HI adsorbed on Ru(0001) already carrying 5.9 C2H5 adsorbates per square nanometre (cell cross-section 1.02 nm^2) was studied in rev-vdW-DF2, where its length of the I–H bond in the adsorbed state equals 1.65 Å.